| compound | space group | system | functional | remark | result |
|---|---|---|---|---|---|
| Pd₆MnTi | P4/mmm, #123 | - | HSE | - | electronic DOS in a window of about ±0.2 eV centered on the Fermi energy 0.474 states/eV per atom; degree of spin polarisation around EF -11.76 %; largest on-site spin moment 4.442 Bohr magnetons |
| SnNiCuAu | Ama2, #40 | - | PET-OMat-S (machine-learned potential) | - | minimum optical phonon frequency ω_min at the Γ point (imaginary modes negative) 35.36 1/cm |
| Hf₂S (dihafnium sulfide) | P6₃/mmc, #194 | +1.5% shear strain between [0001] and [11-20] | BLYP | - | calculated E_gap 0.0 eV |
| BiIn₂LuTe₄ | P2/m, #10 | - | r²SCAN | - | average volume per atom 34 Å^3/atom |
| FeAcSrO₄ | I4mm, #107 | spins parallel | rev-vdW-DF2 | - | magnetic moment 0.5 Bohr magnetons per atom |
| CuIrLa | Imma, #74 | - | HSE | - | average volume per atom 18 Å^3/atom |
| ZnRb₂GeSe₄ | P4/nbm, #125 | - | HSE | - | average volume per atom 29 Å^3/atom |
| MoNbTe₄ | P3̄m1, #164 | -1% biaxial strain in the (0001) plane | r2SCAN+rVV10 | - | out-of-plane strain ε⊥ for the (0001) orientation 0.609 % |
| SrIn₂O₄ (strontium indate) | Ama2, #40 | - | r2SCAN-L | - | me* 0.32 m0 |
| AlFeSi₂ | Cmcm, #63 | +4.5% uniaxial strain along [001] | vdW-DF3-opt2 | - | electronic DOS in a window of about ±0.2 eV centered on the Fermi energy 0.383 states/eV per atom |
| MoPtS₄ | C2/m, #12 | on the lattice of PtMoSe4 | rev-vdW-DF2 | - | electronic DOS in a window of about ±0.2 eV centered on the Fermi energy 0.563 states/eV per atom |
| α-nitrogen | Pa3̄, #205 | at 1.5 GPa | rev-vdW-DF2 | doubtful: the pseudopotential, basis or grid may have caused an error | reciprocal of the direction-averaged inverse hole effective mass 6.665 m0 |
| CsSbTe₂ | R3m, #160 | - | PET-OMat-S (machine-learned potential) | without LO-TO splitting | highest optical phonon frequency at Γ 142 1/cm |
| SnBaAs | P2₁/m, #11 | - | TM | doubtful | electronic DOS in a window of about ±0.2 eV centered on the Fermi energy 0.523 states/eV per atom |
| Sc₃As₂Se | C2/c, #15 | - | r²SCAN | - | average volume per atom 21 Å^3/atom |
| SnAu₄Sb | P4mm, #99 | - | OFR2 | - | ΔHf 0.0 eV/atom |
| Mn₅Li₇O₁₂ | P2/m, #10 | -2% biaxial strain in the (100) plane | r²SCAN | doubtful: the run may have ended in a false, metastable or unconverged electronic or spin state | electronic DOS in a window of about ±0.4 eV centered on the Fermi energy 0.332 states/eV per atom; degree of spin polarisation around EF 37.58 %; largest on-site spin moment 3.527 Bohr magnetons |
| AgFeI4 | C2 | - | GGA-PBEsol | - | a-axis lattice constant 8.661 Å; unit cell dimension b 11.55 Å; c lattice constant 6.126 Å; ρ_calc 5.129 g cm⁻³; mean nearest-neighbor separation 2.563 Å; β angle of the conventional unit cell 134.8 deg |
| HfRb₂ClBr₅ | I4mm, #107 | - | PET-OMAD-S (machine-learned potential) | without LO-TO splitting | highest optical phonon frequency at Γ 289 1/cm |
| Hf₂GaRbO₆ | P4/mmm, #123 | +4.5% biaxial strain in the (110) plane, other dimensions held | HSE06@PBE | - | calculated minimum direct energy gap 3.327 eV |
| Mo₂Ba₂PO₅ | P4/mmm, #123 | - | r²SCAN | - | ρ_calc 6.546 g cm⁻³; mean nearest-neighbor separation 2.241 Å; a-axis lattice constant 4.093 Å; c lattice constant 8.746 Å; mean distance between the phosphorus site and the 2 closest atoms 2.307 Å |
| C₆H₆Se₄ | P2₁, #4 | at 1 GPa | DD-r2SCANH+SOC | - | calculated E_gap 2.1 eV |
| α-HgNa | - | - | WC | - | electronic DOS in a window of about ±0.2 eV centered on the Fermi energy 0.365 states/eV per atom |
| AgY₂Mg | Amm2, #38 | - | rSCAN | doubtful: it includes the strain energy of another functional's geometry | ΔE relative to P4/mmm 90.88 meV/atom |